We ran HSE06 ΔSCF on an N atom (bonded to 3 Ga at 1.84 to 1.86 Å; 0.0 Å from the defect's centre; 0.8 Å into the GaN from the interface at the N face (000-1) of GaN) at an N dangling bond (backed by three Ga) (charge -1; 0.8 Å into the GaN from the interface at the N face (000-1) of GaN) in a stack of Si₃N₄/GaN (polar faces) (remark: atoms' shifts narrowly missed their lab check; one small model of the interface) and found that its defect-induced shift in the N 1s binding energy of the same atom is -2.67 eV.
When an N atom (in C10H26MoN3O; bonded to H, C and Mo) of the adsorbed product of the step O-Mo(NtBu)2(NMe2)* + H2O → O-Mo(NtBu)(NHtBu)(NMe2)(OH)* (earlier: Mo(NtBu)2(NMe2)2 binds at O-H and loses NMe2 as HNMe2) on α-cristobalite SiO2(101) with 4.9 single silanols per nm² (coverage 0.61 per nm²) is calculated with r²SCAN ΔSCF on r²SCAN+rVV10 geometries (remark: not checked against measurements; the product may have lower forms), the core-level N 1s binding-energy shift (relative to N bonded to C and Mo in gaseous Mo(NtBu)2(NMe2)2) is 1.67 eV, the initial-state part of the N 1s shift (relative to N bonded to C and Mo in gaseous Mo(NtBu)2(NMe2)2) is 1.72 eV and the final-state (screening) part of the N 1s shift (relative to N bonded to C and Mo in gaseous Mo(NtBu)2(NMe2)2) is -0.05 eV.
We ran HSE06 ΔSCF on r²SCAN geometries on the vacancy–Sc complex (V_N–Sc_Ga) in wurtzite GaN (P6₃mc, #186) (charge +1, atom: N with 3 Ga at 1.95 Å and 1 Sc at 2.06 Å, 2.1 Å from the defect) (remark: such values missed their lab check) and found that its ΔEB(N 1s) relative to the perfect crystal is 0.08 eV.
We ran PBEsol ΔSCF on r²SCAN+rVV10 geometries on an N atom (in C4H12NSi; bonded to 2 C and Si, and to Hf of the surface) of the adsorbed product of the step O-H* + SiH2(NEt2)2 → O-SiH2(NEt2)* + HNEt2 on hydroxylated m-HfO₂(1̄11) with 2.3 terminal OH, 2.3 bridging OH and 2.3 H₂O per nm² (surface coverage 0.76 nm⁻²) (remark: not checked against measurements; the product may have lower forms) and found that its N 1s CLS relative to N bonded to 2 C and one Si in free bis(diethylamino)silane is -0.07 eV.
When an N atom (bonded to 2 Al at 1.80 to 1.81 Å and 1 Ga at 1.84 Å; 0.0 Å from the defect's centre; 0.9 Å into the Al0.25Ga0.75N from the interface at the N face (000-1) of Al0.25Ga0.75N) at an N dangling bond (backed by two Al and one Ga) (charge -1; 0.9 Å into the Al0.25Ga0.75N from the interface at the N face (000-1) of Al0.25Ga0.75N) in a stack of Si₃N₄/Al₀.₂₅Ga₀.₇₅N (polar faces) is calculated with r²SCAN ΔSCF on HSE06 geometries (remark: atoms' shifts narrowly missed their lab check; one small model of the interface), the N 1s binding energy shift referenced to the average in the interior of defect-free Al₀.₂₅Ga₀.₇₅N is -1.90 eV.